AlAsGaSb in R3m by DFT (PBEsol) => lowest optical phonon frequency at Γ (imaginary shown as negative) 52.25 1/cm
AsAu3IRb in P3m1 by PET-OMat-S (machine-learned potential) => lowest optical phonon frequency at Γ (imaginary shown as negative) 11.92 1/cm
Se2Zr in P42/nmc by DFT (PBE) => lowest optical phonon frequency at Γ (imaginary shown as negative) -48.90 1/cm
trigonal Se, +1.6% biaxial strain in the (0001) plane by PBE+D3(BJ) => lowest optical phonon frequency at Γ (imaginary shown as negative) 121.5 1/cm
BaF6Rb2Zn in P4/mmm by PET-MAD-S 1.6+D3(BJ) (machine-learned potential) => lowest optical phonon frequency at Γ (imaginary shown as negative) -182.8 1/cm
Ni2RuSi6 in P-3m1 by SevenNet-0 (machine-learned potential) => lowest optical phonon frequency at Γ (imaginary shown as negative) 39.83 1/cm
Y3AlO6 in Cm by MACE-MPA-0 (machine-learned potential) => lowest optical phonon frequency at Γ (imaginary shown as negative) 77.99 1/cm
O3W in Pm-3m, +2% uniaxial strain along [001], other dimensions held by MACE-MPA-0 (machine-learned potential) => lowest optical phonon frequency at Γ (imaginary shown as negative) -229.7 1/cm
HO3Ta in R-3 by DFT (PBEsol) => lowest optical phonon frequency at Γ (imaginary shown as negative) -1423 1/cm
S4SnZr in P2/m, +1% uniaxial strain along [001] by PBE+D3(BJ) => lowest optical phonon frequency at Γ (imaginary shown as negative) 40.15 1/cm
ordered Ge0.75Si0.25 in P3m1, +3.6% shear strain between [1-100] and [0001] by DFT (PBE) => lowest optical phonon frequency at Γ (imaginary shown as negative) 62.50 1/cm
cubic BaF2 in Fm-3m, -3% biaxial strain in the (110) plane, other dimensions held by DFT (PBE) => lowest optical phonon frequency at Γ (imaginary shown as negative) 193.2 1/cm, relative permittivity ε_r (electronic contribution, averaged over directions) 2.374; vs experiment: unstrained BaF2 (Fm-3m): electronic permittivity 2.15
ordered Mg0.5Zn0.5O in R-3m, -1.5% uniaxial strain along [0001] by DFT (PBEsol) => lowest optical phonon frequency at Γ (imaginary shown as negative) 170.9 1/cm, relative permittivity ε_r (electronic contribution, averaged over directions) 4.017
cassiterite (O2Sn), at 12 GPa by DFT (PBEsol) => lowest optical phonon frequency at Γ (imaginary shown as negative) 25.68 1/cm
hexagonal La2O3, +3% biaxial strain in the (0001) plane, other dimensions held by DFT (PBEsol) => lowest optical phonon frequency at Γ (imaginary shown as negative) 96.02 1/cm, relative permittivity ε_r (electronic contribution, averaged over directions) 4.837, polarization-averaged long-wavelength refractive index 2.199, Δn (n_e − n_o) 0.001; vs experiment: unstrained La2O3 (P-3m1): electronic permittivity 4 (from refractive index squared), refractive index 2
MoS2, nanosheet by DFT-LDA => lowest optical phonon frequency at Γ (imaginary shown as negative) 290.1 1/cm
Y2GaInN4 in I-4m2, on the lattice of Y2ScInN4 by DFT (PBE) => lowest optical phonon frequency at Γ (imaginary shown as negative) -198.4 1/cm
defect chalcopyrite Ga2HgSe4 in I-4 by DFT (r2SCAN) => lowest optical phonon frequency at Γ (imaginary shown as negative) 47.45 1/cm
ordered Si0.5Ge0.5 in P63/mmc, +1.2% uniaxial strain along [11-20] by GFN1-xTB (tight binding) => lowest optical phonon frequency at Γ (imaginary shown as negative) 50.11 1/cm
Sn2CGe in P-4m2, at 2 GPa by DFT (PBEsol) => lowest optical phonon frequency at Γ (imaginary shown as negative) 65.11 1/cm
ordered Ga0.5Al0.5As in P-4m2, -1.5% biaxial strain in the (001) plane by DFT (PBEsol) => lowest optical phonon frequency at Γ (imaginary shown as negative) 68.04 1/cm
Ag2Mg in Immm, -1.5% uniaxial strain along [001] by PET-MAD-S 1.6 (machine-learned potential) => lowest optical phonon frequency at Γ (imaginary shown as negative) 104.7 1/cm
AlBGa2N4 in Pm by SevenNet-l3i5 (machine-learned potential) => lowest optical phonon frequency at Γ (imaginary shown as negative) -222.2 1/cm
BaSrGa4 in Pmmm by MACE-MPA-0 (machine-learned potential) => lowest optical phonon frequency at Γ (imaginary shown as negative) 65.93 1/cm